gaseous tetraethyltin (SnEt4), Sn atom (bonded to 4 C), molecule in vacuo
functional: r²SCAN ΔSCF on r²SCAN+rVV10 geometries
core-level Sn 3d5/2 binding-energy shift (relative to Sn bonded to 4 C in gaseous SnMe4): -0.46 eV
initial-state part of the Sn 3d5/2 shift (relative to Sn bonded to 4 C in gaseous SnMe4): -0.19 eV
final-state (screening) part of the Sn 3d5/2 shift (relative to Sn bonded to 4 C in gaseous SnMe4): -0.27 eV

aqueous equilibrium [Ir(OH)5(H2O)]²⁻ ⇌ [Ir(OH)6]³⁻ + H⁺
functional: r²SCAN-D4/SMD//B3LYP-D4 with 12 explicit outer waters
remark: the same calculation in ωB97M-V/SMD missed its lab check; the method's mean absolute error on like measurements is 2.6 log units
pK_a at 25 °C: 12.4

anatase-phase TiO2 with 2 In substituted for Ti and 2 Li inserted interstitially in a cell of 8 formula units, most stable configuration found, fully relaxed cell, P1 symmetry
functional: r²SCAN+rVV10
remark: not checked against measurements
avg. bond distance for Ti: 1.943 Å
effective co-ordination number of titanium: 5.5
avg. bond distance for In: 2.135 Å
effective co-ordination number of indium: 5.9
avg. bond distance for Li: 1.963 Å
effective co-ordination number of lithium: 4.5

clean α-Al2O3(0001) slab, surface O atom (bonded to H and 3 Al; 0.1 Å below the adsorbate-free surface's top heavy atom) beside reacted H2S (split into SH (on Al) and H (on O)), θ = 0.73 nm⁻²
functional: r²SCAN on r²SCAN+rVV10 geometries
remark: other products may be lower
initial-state Bader charge of O (no core hole): -1.53 e
Bader charge on O in the core-hole state, including the charge of the hole: -0.96 e